Crystal & Symmetry & System & Theory & Result \\
\hline
MoN₈Ti₇ & No. 160 & no spin & DFT-r2SCAN & theoretical density 5.90 g/cm^3; crystal binding energy relative to isolated atoms 6.53 eV/atom; total density of states (TDOS) at EF 0.353 per eV per atom \\
Al₂Ca₃Sb₄ & No. 58 & - & DFT-r2SCAN & theoretical density 4.17 g/cm^3; decomposition energy (negative if stable) 7 meV per atom; crystal binding energy relative to isolated atoms 3.47 eV/atom \\
LiSc2O3 & P-3m1 & - & DFT-r2SCAN & theoretical density 3.85 g/cm^3; decomposition energy (negative if stable) 71 meV per atom; crystal binding energy relative to isolated atoms 6.19 eV/atom; total density of states (TDOS) at EF 0.21 per eV per atom \\
C₆MoTi₃W₂ & No. 166 & - & DFT-r2SCAN & theoretical density 9.28 g/cm^3; decomposition energy (negative if stable) 45 meV per atom; crystal binding energy relative to isolated atoms 7.35 eV/atom; total density of states (TDOS) at EF 0.19 per eV per atom \\
GaSn₂Ta₅ & No. 140 & - & r2SCAN+rVV10 & theoretical density 14.02 g/cm^3; decomposition energy (negative if stable) 14 meV per atom; crystal binding energy relative to isolated atoms 6.56 eV/atom; total density of states (TDOS) at EF 0.56 per eV per atom \\
NaBi2SbO6 & Pa-3 & - & r2SCAN+U & theoretical density 7.13 g/cm^3; decomposition energy (negative if stable) 8 meV per atom \\
Ge₂O₆Pt & No. 162 & - & DFT-r2SCAN & theoretical density 8.31 g/cm^3; decomposition energy (negative if stable) 77 meV per atom; crystal binding energy relative to isolated atoms 4.73 eV/atom \\
Cd₂Hf₇O₁₆ & No. 148 & - & DFT-r2SCAN & theoretical density 9.42 g/cm^3; decomposition energy (negative if stable) 48 meV per atom; crystal binding energy relative to isolated atoms 7.03 eV/atom \\